First-principles data

r2SCAN gives an O atom (bonded to 2 In and 1 Zn; 2.96 Å from the defect) at an O vacancy (charge +2; the missing O was bonded to 1 In and 2 Ga; nearest metals Ga at 2.4 Å, Zn at 2.7 Å, Ga at 2.7 Å, In at 2.8 Å and Zn at 2.8 Å) in InGaZnO4 (amorphous, quench rate = 3 K/ps) (remark: not checked against measurements; a learned potential made the glass; without the cell's charged background, about 0.2 eV higher per unit of positive charge; with the core hole its sign may differ) an O 1s XPS binding energy shift (initial-state approximation) referenced to the mean of all O sites in the defect-free film of 0.30 eV and an initial-state O 1s core-level binding energy shift relative to the same atom in the defect-free structure of 0.17 eV.